Simulation summary

Q: What does PBEsol give for a two-dimensional (2D) nanosheet of SnS$_{2}$ (stannic sulfide) (ε$_{biax}$ = -1.2% in plane)?
A: The hole mass (harmonic mean over directions) is 0.435 m_e, the energy relative to the unstrained cell is 3.437 meV/atom and the mean in-plane stress, positive in tension is -1.178 N/m.

Task: estimate the LDA result for orthorhombic C$_{14}$H$_{9}$I (Pnma) (at p = 6 GPa) (remark: doubtful).
Answer: hole mass (harmonic mean over directions) 1.522 m_e

Q: What does PBEsol give for tetragonal Mg$_{2}$GeO$_{4}$ (magnesium orthogermanate) (I$\bar{4}$2d) (same cell size and shape as Mg$_{2}$SiO$_{4}$) (remark: doubtful)?
A: The hole mass (harmonic mean over directions) is 4.202 m_e.

Task: estimate the vdW-DF-cx result for rhombohedral CdCN$_{2}$ (cadmium carbodiimide) (R$\bar{3}$m) ((0001) biaxial strain, ε = -1.6%) (remark: doubtful).
Answer: hole mass (harmonic mean over directions) 0.825 m_e

Task: estimate the HSE06+D3(BJ) result for C3Br6 (P-1) (remark: doubtful).
Answer: hole mass (harmonic mean over directions) 2.045 m_e

Task: estimate the PBEsol result for TiSi2C3 (Cmc21).
Answer: hole mass (harmonic mean over directions) 1.036 m_e

Q: What does r²SCAN give for cubic ordered Mg$_{1.5}$Zn$_{1.5}$P$_{2}$ (P$\bar{4}$3m)?
A: The hole mass (harmonic mean over directions) is 0.312 m_e.

Task: estimate the PBEsol result for tetragonal Na$_{2}$ZnSiSe$_{4}$ (I$\bar{4}$) (at p = 2 GPa).
Answer: hole mass (harmonic mean over directions) 0.458 m_e

Q: What does TASK give for RbLi2BrCl2 (Immm) (+1.6% uniaxial strain along [010], other dimensions held) (remark: doubtful)?
A: The hole mass (harmonic mean over directions) is 1.925 m_e.

Task: estimate the SG4 result for trigonal ZrSn$_{2}$S$_{6}$ (P$\bar{3}$m1).
Answer: hole mass (harmonic mean over directions) 0.989 m_e

Task: estimate the LMBJ result for orthorhombic Y$_{2}$ScAlN$_{4}$ (Cmmm).
Answer: hole mass (harmonic mean over directions) 0.426 m_e

Task: estimate the PBEsol result for RbLiH2Br2Cl2 (C2).
Answer: hole mass (harmonic mean over directions) 1.602 m_e

Q: What does r²SCAN give for orthorhombic SiO$_{2}$ (silicon(IV) oxide) (P2$_{1}$2$_{1}$2$_{1}$) ((010) biaxial strain, ε = -1%)?
A: The hole mass (harmonic mean over directions) is 1.919 m_e.

Task: estimate the PBEsol result for monoclinic ordered Cs$_{0.5}$Li$_{0.5}$O (C2/c).
Answer: hole mass (harmonic mean over directions) 2.135 m_e

Task: estimate the r²SCAN+rVV10 result for hexagonal FeN$_{3}$O$_{3}$Br (P6$_{3}$mc) (at p = 3 GPa) (remark: doubtful).
Answer: hole mass (harmonic mean over directions) 2.258 m_e

Q: What does r²SCAN give for monoclinic Pb$_{2}$Sn$_{2}$SeTe$_{3}$ (C2/m) (remark: doubtful)?
A: The hole mass (harmonic mean over directions) is 0.083 m_e.

Task: estimate the LDA result for 3R-molybdenum(IV) selenide (-2% [0001] uniaxial strain).
Answer: hole mass (harmonic mean over directions) 0.935 m_e
In the lab, MoSe2 (phase not stated) shows a hole mass of 0.75 m_e (monolayer, spin-resolved, heavier of two spin-split valence bands).

Task: estimate the HLE16 result for orthorhombic MgCd$_{2}$ZnO$_{4}$ (Pmm2) (remark: doubtful).
Answer: hole mass (harmonic mean over directions) 1.068 m_e

Task: estimate the rVV10 result for monoclinic C$_{6}$F$_{4}$I$_{2}$ (P2$_{1}$/c) ((001) biaxial strain, ε = -1%) (remark: doubtful).
Answer: hole mass (harmonic mean over directions) 1.588 m_e

Q: What does r²SCAN give for dreyerite (bismuth vanadium tetraoxide) ((001) biaxial strain, ε = -1.2%)?
A: The hole mass (harmonic mean over directions) is 0.729 m_e, the energy relative to the unstrained cell is 2.976 meV/atom and the mean in-plane stress, positive in tension is -2.543 GPa.

Task: estimate the mBJ result for tetragonal B$_{7}$NP$_{6}$ (I$\bar{4}$m2) ((001)-plane biaxial strain: +3%, cell clamped out of plane).
Answer: hole mass (harmonic mean over directions) 0.372 m_e

Q: What does r²SCAN+D3(BJ) give for C10H10Br6IN2P (C2/m) (remark: doubtful)?
A: The hole mass (harmonic mean over directions) is 1.362 m_e.

Q: What does TPSS give for rhombohedral Ca$_{2}$NCl (calcium nitride chloride) (R$\bar{3}$m) (+4.5% shear deformation between [1$\bar{1}$00] and [11$\bar{2}$0]) (remark: doubtful)?
A: The hole mass (harmonic mean over directions) is 2.227 m_e.

Q: What does r²SCAN give for rhombohedral LaGaO3 (R-3c) (+5.4% shear strain between [0001] and [1-100])?
A: The hole mass (harmonic mean over directions) is 1.293 m_e, the energy relative to the unstrained cell is 9.148 meV/atom and the shear stress is 4.623 GPa.

Task: estimate the rSCAN result for tetragonal ZrSnSe$_{2}$S$_{2}$ (P$\bar{4}$) (at p = 1.5 GPa) (remark: doubtful).
Answer: hole mass (harmonic mean over directions) 1.110 m_e

Task: estimate the mBEEF result for monoclinic C$_{8}$H$_{18}$N$_{2}$Te$_{4}$ (C2/m).
Answer: hole mass (harmonic mean over directions) 1.348 m_e

Q: What does r²SCAN give for PbCdF4 (P4/mmm) (at 20 GPa)?
A: The hole mass (harmonic mean over directions) is 2.088 m_e.

Q: What does MS-PBEl give for monoclinic SrMg$_{3}$SnN$_{4}$ (Cm) (remark: doubtful)?
A: The hole mass (harmonic mean over directions) is 1.176 m_e.

Q: What does GLLB-SC give for zinc aluminate spinel (Fd$\bar{3}$m) (+4.5% shear deformation between [001] and [110])?
A: The hole mass (harmonic mean over directions) is 1.004 m_e.

Q: What does TASK give for triclinic C$_{6}$H$_{9}$N$_{5}$Pd (P$\bar{1}$) (at p = 4 GPa) (remark: doubtful)?
A: The hole mass (harmonic mean over directions) is 2.406 m_e.

Q: What does r²SCAN give for ZnTiF6 (P-31c) (remark: doubtful)?
A: The hole mass (harmonic mean over directions) is 3.492 m_e.

Q: What does PBEsol give for monoclinic Li$_{2}$Ga$_{2}$SiS$_{6}$ (Cc)?
A: The hole mass (harmonic mean over directions) is 1.005 m_e.